First-principles data

## PdAs₂O₆ (palladium(II) metaarsenate) in #162, +1% biaxial strain in the (10-10) plane
optB88-vdW results
density of states within about 0.2 eV of the Fermi energy: 0.445 states/eV per atom

## Mg3PdGa3Sn2 in P-62m
r²SCAN results
density of states within about 0.2 eV of the Fermi energy: 0.267 states/eV per atom

## ordered InAs₀.₂Sb₀.₈ in #160, +3% biaxial strain in the (0001) plane
optB88-vdW results
density of states within about 0.2 eV of the Fermi energy: 0.089 states/eV per atom
E(ε) − E(0): 14.75 meV/atom
mean in-plane stress σ∥ (positive = tensile): 2.100 GPa

## FeCoSe₃ in #36
BLYP results
density of states within about 0.2 eV of the Fermi energy: 0.494 states/eV per atom

## Pb₇Bi₂ in #162
LDA results
remark: doubtful: the k-mesh, or the interpolation on it, may be too coarse
density of states within about 0.2 eV of the Fermi energy: 0.582 states/eV per atom

## Ta₇In in #65, at 6 GPa
LDA results
density of states within about 0.2 eV of the Fermi energy: 0.772 states/eV per atom

## Os8Al in I4/mmm
r²SCAN results
density of states within about 0.2 eV of the Fermi energy: 1.075 states/eV per atom

## TaMoIr₂Co₄ in #65, +1.5% uniaxial strain along [001]
v2-sregTM results
density of states within about 0.2 eV of the Fermi energy: 0.570 states/eV per atom
spin polarization ratio near the Fermi energy: 1.70 %
largest local magnetic moment (spin contribution): 0.626 μB

## Ba₂AgPd₃Zn₄ in #21
rVV10 results
density of states within about 0.2 eV of the Fermi energy: 0.496 states/eV per atom

## Mo₂Co in #140
WC results
density of states within about 0.2 eV of the Fermi energy: 1.077 states/eV per atom

## TiWMn₄ in #216
r2SCAN+rVV10 results
density of states within about 0.2 eV of the Fermi energy: 1.426 states/eV per atom

## D022 titanium trialuminide
mBEEF results
density of states within about 0.2 eV of the Fermi energy: 0.428 states/eV per atom
average Fermi velocity: 4.795 10⁵ m/s